Computed values

- YSc3O6 [P21/m], substitutional Co impurity at the Sc site, 2e site, x = 0.17, y = 0.25, z = 0.59, in the growth limit that most favours the defect: r²SCAN with HSE06 band edges formation energy with Fermi level in mid gap 0.64 eV
- Li5TaO5 [C2/m], Ta-site vacancy: r²SCAN with HSE06 band edges (remark: further charges may be stable) transition level above valence band (0/-2) 1.98 eV, transition level below conduction band (0/-2) 3.39 eV, transition level above valence band (-2/-3) 2.73 eV, transition level below conduction band (-2/-3) 2.64 eV, transition level above valence band (-3/-4) 3.34 eV, transition level below conduction band (-3/-4) 2.02 eV
- C7H10Al3FNO12P3 [P-1], P-site vacancy, 2i site at (0.35, 0.83, 0.86): DD-RSH-CAM transition level above valence band (+2/+1) 1.82 eV, transition level below conduction band (+2/+1) 5.69 eV, transition level above valence band (+1/0) 4.04 eV, transition level below conduction band (+1/0) 3.48 eV, transition level above valence band (0/-1) 4.77 eV, transition level below conduction band (0/-1) 2.75 eV
- Ag2MgGeO4 [I-4], (100) surface, ending in O over O and Ag2MgGe: DFT-r2SCAN surface energy 1.0 J/m²
- Cu2HfSe3 [C2/m], F on Se's site, site 4i at 0.42 0 0.65: r²SCAN with HSE06 band edges transition level above valence band (+1/0) 1.21 eV, transition level below conduction band (+1/0) 0.06 eV
- AGGS (AgGaGeS4) [I-4], substitutional Sb impurity at the Ge site, at the allowed chemical potentials that minimize its formation energy: r²SCAN with HSE06 band edges formation energy with Fermi level at valence band top (charge +1) -0.28 eV, formation energy with Fermi level at valence band top (charge 0) 1.13 eV, formation energy with Fermi level at valence band top (charge -1) 2.78 eV
- scandium oxysulfide (Sc2O2S) [P63/mmc], S interstitial: r²SCAN with HSE06 band edges zero phonon line (electron capture at charge +1) 2.46 eV, relaxation energy (electron capture at charge +1) 0.54 eV, emission peak if radiative (electron capture at charge +1) 1.92 eV, emission width at 300 K (electron capture at charge +1) 0.45 eV
- Ba2ZrTiO6 [Fm-3m], Ba vacancy: DFT-HSE06 transition level above valence band (+2/+1) 0.54 eV, transition level below conduction band (+2/+1) 3.32 eV
- Ag2MgFeF7 weberite(013) surface, outermost layer 2 F, subsurface F, from the bulk band edges: r²SCAN+U ionization potential 6.5 eV
- K6Si2O7 [P21/c], substitutional C impurity at the O site, position 2a, x/a = 0, y/b = 0, z/c = 0: DFT-HSE06 transition level above valence band (-1/-2) 4.96 eV, transition level below conduction band (-1/-2) 0.29 eV
- monoclinic zirconia, La–C complex (La_Zr–C_O): DFT-HSE06 (remark: the host may rearrange around C_O–La_Zr(+5); C_O–La_Zr(+5) may not be converged) net spin moment (charge +5) 0 μB
- YTiGe(103) surface [I4/mmm], outermost layer Ti, subsurface Ge: DFT-r2SCAN work function 3.7 eV